[r²SCAN] NbRb3Se4 (I-43m, #217): me* = 0.99 m_0
[vdW-DF3-opt2] AgRb3F4 (Immm, #71): me* = 0.65 m_0